Formula; Symmetry; Case; Theory; Remark; Result
Pb3HgSeTe3; Amm2; -; GGA-PBEsol; -; "lattice constant a 4.530 Å; lattice constant b 12.12 Å; lattice constant c 9.266 Å; density 8.382 g/cm³; mean distance to the nearest neighbour 2.900 Å; mean distance from Hg to its 4 nearest neighbours 2.894 Å"
stolzite (PbWO4); -; Cl(O), 1 of 16 replaced; GGA-PBEsol; -; "lattice constant a 5.536 Å; lattice constant c 12.15 Å; mean distance from the doped site to its nearest neighbour 2.367 Å; change in volume per atom 4.731 %"
TiSi2O6; C222, No. 21; N(O) (next to 2 Si), 4.17% N doping; GGA-PBE; -; "computed widest gap near the Fermi level 2.411 eV; computed gap between filled and empty levels 0.718 eV"
Cd3CoS4; Amm2, No. 38; -; HSE; -; magnetic moment 0.38 μB/atom
CdAs2; I4122, No. 98; Ge(As), +1% equibiaxial strain parallel to (001), Ge doping level 25%; GGA-PBEsol; -; "lattice constant c 4.607 Å; mean distance from the doped site to its 4 nearest neighbours 2.574 Å; change in volume per atom -0.918 %"
K4Se3S3; P1, No. 1; -; PBE+D4; doubtful: it includes the strain energy of another functional's geometry; formation energy -0.79 eV/atom
In5AsSb4; I-4m2, No. 119; -; PET-MAD-S 1.6 (machine-learned potential); -; "elastic constant C44 29.68 GPa; Poisson's ratio (Hill average) 0.291; Vickers hardness (empirical estimate) 3.353 GPa; longitudinal speed of sound in a polycrystal 3.664 km/s; transverse speed of sound in a polycrystal 1.988 km/s; elastic Debye temperature 204.7 K"
rock-salt SnTe; Fm-3m; neutral Cu interstitial, 32-atom cell; r²SCAN; -; largest shift of a host atom 0.197 Å
Ga3As2Sb; Imm2; (010) surface, 18.5 Å film; GGA-PBEsol; -; ionization potential 4.54 eV
Si2CN4; Aea2, No. 41; (100) surface, 8.3 Å thick; PET-OMat-S (machine-learned potential); -; surface energy 1.21 J/m2
CdSn3O4; Amm2, No. 38; -; DFT-LDA; -; computed band gap 0.00 eV
Y3Pt4; R-3, No. 148; Ag(Pt) (site 1 of 3), 1 of 16 replaced; r²SCAN; -; substitution energy 1.88 eV